With r2SCAN, we obtain for β-Nb2C (space group P-31m) (-3% uniaxial strain along [11-20]) a DOS near E$_{F}$ (about ±0.2 eV) of 0.415 states/eV per atom, an E(ε) − E(0) of 12.89 meV/atom and a tension-positive uniaxial stress of -9.460 GPa.
With PBEsol, we obtain for Co$_{2}$AlPb$_{2}$ intermetallic (space group P$\bar{3}$m1) a DOS near E$_{F}$ (about ±0.2 eV) of 0.941 states/eV per atom, a G$_{H}$ of 21.55 GPa, a Hill Young's modulus E$_{H}$ of 57.86 GPa, an elastic constant C$_{11}$ of 141.5 GPa, an elastic constant C$_{12}$ of 61.25 GPa and an elastic constant C$_{13}$ of 37.33 GPa.
With HSE06, we obtain for Pt3Hg5 (space group Cmmm) a DOS near E$_{F}$ (about ±0.2 eV) of 0.202 states/eV per atom.
With PBEsol, we obtain for Ni3AlSi2 (space group P4/mmm) (at 2.5 GPa) a DOS near E$_{F}$ (about ±0.2 eV) of 0.256 states/eV per atom.